DFT results

Crystal  Symmetry  Case  Theory  Remark  Result
BaLaPd2P2  P-3m1  -  MS0  -  volume per atom 22.6 Å^3/atom
rubidium tetrachloropalladate(II)  P4/mmm  -  DFT-PBEsol  doubtful  electron effective mass m* 1.12 m0
K2LiNaS4Zn2  C222  -  DFT-PBEsol  -  theoretical minimum vertical band gap 2.138 eV
Hf2V3Pt  R-3m  +1.5% uniaxial strain along [0001]  HSEsol+SOC  -  theoretical Eg 0.00 eV
Ru2CO  R3m  -  DFT-r2SCAN  doubtful: the gap is so narrow that the bands may be inverted  reciprocal of the direction-averaged inverse hole effective mass 0.787 m0
AgAl3Cu2ScZr2  Amm2  -  PET-OMAD-S (machine-learned potential)  -  volume per atom 17.0 Å^3/atom
elemental fluorine  Fmmm  P = 1 GPa  SevenNet-l3i5+D3(BJ) (machine-learned potential)  doubtful: it relaxed to a cell whose proportions differ from the given one's by over 8%  lowest zone-center optical phonon frequency (negative if imaginary) -139.5 cm-1
NiPtSi  P3m1  -  HSEsol  -  volume per atom 13.0 Å^3/atom